Simulation summary

When an ordered monolayer of the phosphonic acid C10H6F17O3P (R-PO(OH)2 → RPO3H* + ½ H2, R = 1H,1H,2H,2H-perfluorodecyl) on clean Ti(0001) (molecules packed at 3.37 per nm², 1 to a cell) is calculated with BEEF-vdW on rev-vdW-DF2 geometries (remark: this kind of calculation missed its lab check; r2SCAN+rVV10's magnetism here may be an artefact; such changes were mostly too negative; a packing with broken molecules is lower, so the layer may not last; without spin, though the layer may be magnetic), the work function difference (coated minus uncoated) is -0.99 eV.

When Hf on Ge's site next to P on Ge's site in alpha-quartz GeO2 in P3121 (charge +1, C1 symmetry, local vibrational mode: the highest of 9, mainly a stretch of O-P) is calculated with HSE06 at r2SCAN's lattice (remark: its lab check passed, but had no case like this), the harmonic vibrational wavenumber is 1147 cm^-1.

We ran rev-vdW-DF2 on an ordered monolayer of the thiol C12H10S (R-SH → RS* + H*, R = biphenyl-4-yl, H* on a surface anion) on bare rutile SnO2(110) (4.66 molecules per nm², 2 per cell) (remark: not checked against measurements; sensitive to the slab's thickness) and found that its grafting energy per molecule from the vapour onto the ungrafted surface (favourable when negative) is -1.92 eV and its area-normalized reaction energy with respect to the uncoated substrate and the vapor (negative values favorable) is -8.9 eV/nm².

When mixed H/Cl-terminated Ge(100)-(2×1), made from the one-H-per-dimer-atom surface by replacing 4.7 H per nm² with Cl (simulation cell with a 1.28 nm² cross-section parallel to the surface) is calculated with r2SCAN+rVV10, the back bonds broken per computational cell is 0.

We ran TASK on r2SCAN geometries on GaAlAs2 (P-4m2) with Cd on 12.5% of the Al sites (1.4×10²¹ cm⁻³) (ordered alloy, periodic array of neutral dopants, at the undoped r2SCAN lattice, no spin-orbit coupling) (remark: the same calculation in HSE06 missed its lab check; the mass is rough, as the band is strongly mixed) and found that its free-hole optical mass m_opt is 0.528 m₀ and its plasma energy Ep without background dielectric screening is 1.89 eV.

We ran r2SCAN molecular dynamics on the recoil ejection of H2O from the surface of α-quartz SiO₂(0001) with a geminal-silanol density of 9.7 nm⁻², plus 4.2 HCl/nm² (whole H₂O group kicked along the outward surface normal, 1 O–Si bond to the surface, group's O atom 3.30 Å below the topmost atom, 1.44 nm² cell, 0 K) (remark: not checked against measurements) and found that its residual outward E_trans of escaped H₂O (est., E_recoil = 7.402 eV) is 0.79 eV, its residual outward E_trans of escaped H₂O (est., E_recoil = 7.809 eV) is 0.86 eV and its residual outward E_trans of escaped H₂O (est., E_recoil = 8.238 eV) is 0.56 eV.

We ran rev-vdW-DF2 on the band of the antisymmetric C-H stretch of CH3 bonded to C (one mode per cell) at the reacting site after the step Pt(MeCp)Me3 → Pt(MeCp)Me2* + Me* on bare Ir(111) (1.0 nm² cell) (remark: other bonds also changed, which the equation doesn't show; the product may have lower forms) and found that its mean bond distance of the stretching bonds is 1.102 Å.

We ran HSE06 on r2SCAN geometries on a Zn atom (bonded to 3 O; to 4 O without the defect; 2.38 Å from the defect) at an O vacancy (charge +2; the missing O was bonded to 1 Ga and 2 Zn; nearest metals Ga at 2.3 Å, Zn at 2.4 Å, Zn at 2.9 Å, Ga at 2.9 Å and Ga at 3.1 Å) in amorphous ternary oxide containing gallium and zinc in a mole ratio of 1 to 1 (remark: such values missed their lab check; a learned potential made the glass) and found that its ⁶⁷Zn quadrupole coupling C_Q (eQV_zz/h) is 55.9 MHz.

We ran r²SCAN on tetragonal SnO₂ (P42/mnm) doped with 5.7×10²⁰ cm⁻³ Se (1.04% of the O sites) (q = 0 dopants in a periodic supercell, undoped-host r2SCAN lattice parameters, site symmetry Cs, scalar-relativistic) (remark: not checked against measurements) and found that its calculated energy gap of the pure host crystal is 1.787 eV.

We ran ωB97M-V/SMD//B3LYP-D4 on cleavage of the SiF₂-Si back bond (the Si-Si bond) by aqueous OH⁻ and N(CH₃)₄⁺ on an edge of a ten-atom Si cluster capped with H, representing a Si(100) face (associative route in 1 M pre-associated etchant with 3 extra explicit solvent waters) (remark: this method missed its lab check; rough, as its top isn't a saddle) and found that its gas-phase electronic contribution to ΔG‡ at 25 °C is -39.9 kJ/mol, its continuum solvation contribution to the Gibbs energy of activation at 25 °C is 10.7 kJ/mol, its zero-point vibrational energy (ZPVE) contribution to the Gibbs energy of activation at 25 °C is 5.3 kJ/mol, its thermal contribution to the activation enthalpy (excluding zero-point energy) at 25 °C is 1.3 kJ/mol and its contribution of the entropy of activation to ΔG‡ at 25 °C (−TΔS‡) is 56.4 kJ/mol.

When Cl_C at the C core of the basal-plane 90° Shockley partial dislocation in SiC (silicon carbide) in P6₃mc (4H polytype, Burgers vector 1/3⟨1-100⟩, line along ⟨11-20⟩, glide plane (0001), core structure: glide set, with the double-period reconstruction, one defect per 12.3 Å of line) is calculated with r²SCAN (remark: this method missed its lab check in Si), the dislocation binding energy for a Fermi level 0.48 eV above the valence band maximum, positive if attractive is 1.94 eV and the dislocation binding energy for a Fermi level 2.4 eV above the valence band maximum, positive if attractive is 4.25 eV.

We ran HSE06 on r2SCAN geometries on an O atom (neighbours In at 2.01 Å (which has 4 O), In at 2.14 Å (5 O), In at 2.24 Å (6 O); 2.52 Å from the defect) at an O vacancy (charge 0; the missing O was bonded to 2 In and 1 Ga; nearest metals In at 1.6 Å, Ga at 1.7 Å, In at 2.2 Å, In at 3.1 Å and Zn at 3.5 Å) in amorphous InGaZnO_x (In/Ga/Zn molar ratio 3/1/1) (remark: such values missed their lab check; a learned potential made the glass; the sign means little, as η is near 1) and found that its ¹⁷O QCC (C_Q) is 3.28 MHz and its quadrupolar asymmetry parameter ηQ is 0.98.

When the recoil ejection of W from the surface of tungsten (110) (clean starting surface, added oxygen coverage 7.1 nm⁻²) (θ = 0° kick along the outward normal to W, anchored by 10 W-W and 2 W-O bonds, 1.15 Å below the highest atom, 0.85 nm² cell, 0 K) is calculated with RPBE on r2SCAN geometries (remark: the same calculation in r2SCAN missed its lab check on differences between elements' cohesive energies; may be of another electronic state than r2SCAN's; the free atom's calculated spin isn't the real one's), the energy to remove a neutral W atom to infinity without relaxation is 10.35 eV.

When the boron–yttrium complex (B_Al–Y_Al) in 2H-aluminum nitride (most stable geometry for each charge state) is calculated with HSE (remark: not checked against measurements), the CTL (+1/0) referenced to the valence band edge, cell volume changed hydrostatically by -1.5% is 0.835 eV, the CTL (+1/0) referenced to the valence band edge, cell volume changed hydrostatically by +1.5% is 0.940 eV, the (+1/0) charge transition level above the VBM at +2% biaxial strain in the (001) plane is 0.673 eV, the (+1/0) charge transition level above the VBM at -1% strain under uniaxial stress along [100], most favorable defect orientation is 0.918 eV and the (+1/0) charge transition level above the VBM at +1% strain under uniaxial stress along [100], most favorable defect orientation is 0.844 eV.

When an unsupported 6-cation-layer (001) slab cleaved from ferroelectric o-ZrO₂ (Pca21) (polar axis c, each side gains 1 H₂O for every 27 Å² cell, face names follow the film's polarization when cut) is calculated with HSE06 on r2SCAN+rVV10 geometries (remark: not checked against measurements; the film left that phase as it relaxed, and what it became depends on the search; sensitive to the arrangement of H; the k-mesh can miss a band edge), the electron affinity of the positive polar surface is 1.97 eV.

When the ligand transfer F* + HCOOH → HCOO* + HF, which hands HCOO to a top Sc atom (originally bonded to 5 F) on (100) ScF₃ at the fivefold site (simulation cell with a 1.62 nm² cross-section parallel to the surface) is calculated with ωB97M-V//r2SCAN+rVV10 (remark: r2SCAN+rVV10 missed its lab check on barriers; a lower path may exist; the product has a lower form), the max_(i<j) (Ej − Ei) along the reaction path, including desorption is 1.72 eV.

We ran HSE on a-Al₂O₃/a-InGaZnO₄ interface with a nearby oxygen vacancy (0.4 Å from interface 2 on the amorphous Al₂O₃ side) (remark: one site in one model; one charge is only metastable; the defect moves or rebonds away from this site; includes a wider rearrangement of the stack; an unsure charge correction; a lower structure may be missing; this method missed its lab check) and found that its Et − Ev (+2/0), a-InGaZnO₄ is 3.73 eV.

We ran ωB97X-D3(BJ) on gas-phase abstraction from MoOCl₃ by SiCl₃ to form MoOCl₂ and SiCl₄ and found that its Mo–Cl interatomic distance for the bond that reacts in the first reactant is 2.24 Å, its Mayer bond order (MBO) of the reactive Mo–Cl bond in the first reactant is 1.09 and its q_Hirshfeld(Mo) in the first reactant is 0.76 e.

We ran r²SCAN on the aluminum–strontium complex (Al_Hf–Sr_Hf) in monoclinic hafnia (q = -3) (remark: such values missed their lab check) and found that its O 1s binding energy shift relative to defect-free bulk in the initial-state approximation (single atom 4.3 Å from the defect centre) is -0.97 eV.

When substitutional Nb at the Co site 4.1 Å below the Al/Co-terminated CoAl(110) surface is calculated with BEEF-vdW on rescaled rev-vdW-DF2 geometries (remark: the same calculation in rev-vdW-DF2 missed its lab check on pure metals), the Nb_Co defect formation energy (μ_Nb from solid Nb, μ_Co from ferromagnetic bulk Co) is 2.68 eV.

When inward migration of H at the mixed Si/Ti-terminated (131) surface of C54-TiSi₂ (axes a < b < c, the most weakly bound atom of an adsorbed layer of 9.5 H atoms/nm² (7 per cell), with the others left on the surface, from its most stable site on the surface to that up to 2.15 Å deep) is calculated with rev-vdW-DF2 (remark: not checked against measurements), the overall activation barrier Ea (not ZPE-corrected) is 0.91 eV, the shift in activation energy due to zero-point vibrations is -0.03 eV and the preexponential factor A at 300 °C is 8.6e+12 s⁻¹.

We ran dielectric-dependent r2SCAN hybrid on r2SCAN geometries on Au_Ga substitutional defect at a 90° Shockley partial with As core in GaAs (gallium(III) arsenide) in F4̄3m (Burgers vector 1/6⟨112⟩, line along ⟨110⟩, glide plane (111), core structure: glide set, with the double-period reconstruction, one defect per 16.0 Å of line) (remark: the same calculation in r2SCAN missed its lab check in Si; includes the potential of a charged line, which depends on the cell) and found that its binding energy to the dislocation (positive = attractive) for a mid-gap Fermi level, charge state -2 at the core and -1 in the bulk is 1.27 eV.

When the oxygen–vacancy complex (O_N–V_B) in h-boron nitride in P6₃/mmc (q = 0, S = 1, approximately C2v symmetry, experimental lattice) is calculated with PBEsol on HSE06 geometries, the total spin population on the B atoms is 0.07 electrons, the total spin population on the N atoms is 1.87 electrons and the total spin population on the O atoms is 0.07 electrons.

When an ordered monolayer of the aminosilane C10H17NSi (O-H* + R-SiMe2(NMe2) → O-SiMe2R* + HNMe2, R = phenyl) on hydroxylated α-Al₂O₃(11̄02) with 4.1 terminal and 4.1 bridging OH per nm² (molecules packed at 2.74 per nm², 2 to a cell) is calculated with rev-vdW-DF2, the average number of molecule–surface bonds is 1 per molecule and the average distance from the adsorbate's Si to the surface O atoms it is bonded to is 1.65 Å.